formula & symmetry & functional & result \\
\hline
Cs2PaUO6 & Fm-3m, cubic & r2SCAN & nearest neighbours (U–O) 2.19 Å; nearest neighbours (Pa–O) 2.21 Å; nearest neighbours (Cs–O) 3.12 Å \\
Tl3Mn2VTe6 & C2/m, monoclinic & r2SCAN+rVV10 & nearest neighbours (V–Te) 2.79 Å; nearest neighbours (Mn–Te) 2.81 Å; nearest neighbours (Tl–Te) 3.31 Å \\
Na2US3 & C2/m, monoclinic & r2SCAN & nearest neighbours (U–S) 2.71 Å; nearest neighbours (Na–S) 2.81 Å \\
Ca2Pt3InSi4 & P-4m2 & r2SCAN & nearest neighbours (Pt–Si) 2.37 Å; nearest neighbours (In–Si) 2.63 Å; nearest neighbours (Ca–Si) 3.17 Å \\
CaPt2SnSb & P21/m, monoclinic & r2SCAN & nearest neighbours (Pt–Sb) 2.60 Å; nearest neighbours (Pt–Sn) 2.68 Å; nearest neighbours (Ca–Pt) 3.13 Å \\
K2BaSbH & P4/mmm & r2SCAN+rVV10 & nearest neighbours (K–H) 2.60 Å; nearest neighbours (Ba–H) 2.84 Å; nearest neighbours (Ba–Sb) 3.67 Å \\
Li2Cu2HfS4 & C2/m & r2SCAN & nearest neighbours (Cu–S) 2.26 Å; nearest neighbours (Li–S) 2.52 Å; nearest neighbours (Hf–S) 2.56 Å \\
Na2Li2ZrSe4 & C2/m, monoclinic & r2SCAN & nearest neighbours (Li–Se) 2.46 Å; nearest neighbours (Zr–Se) 2.73 Å; nearest neighbours (Na–Se) 2.97 Å \\
Sc2Co5CuB2 & P4/mbm, tetragonal & r2SCAN & nearest neighbours (Co–B) 2.06 Å; nearest neighbours (Sc–B) 2.47 Å; nearest neighbours (Co–Cu) 2.48 Å \\
PbGaNpO5 & C2/c, monoclinic & r2SCAN & nearest neighbours (Ga–O) 1.84 Å; nearest neighbours (Np–O) 2.06 Å; nearest neighbours (Pb–O) 2.37 Å \\
HfZr2TiN & P4/mmm & r2SCAN & nearest neighbours (Ti–N) 2.06 Å; nearest neighbours (Zr–N) 2.30 Å; nearest neighbours (Hf–Zr) 3.09 Å \\
Ba4Pd3Pt & Pmm2, orthorhombic & r2SCAN & nearest neighbours (Pd–Pd) 2.83 Å; nearest neighbours (Pd–Pt) 2.88 Å; nearest neighbours (Ba–Pd) 3.28 Å; nearest neighbours (Ba–Pt) 3.29 Å \\